PET-OMat-S (machine-learned potential) gives TaTiN [No. 156] a formation energy per atom of -1.16 eV per atom. DFT-r2SCAN predicts that Al₂IrLi [No. 225] has a near-Fermi-level density of states (DOS, window half-width ≈ 0.2 eV) of 0.372 states/eV per atom and an average electron speed at the Fermi level of 8.157 10⁵ m/s.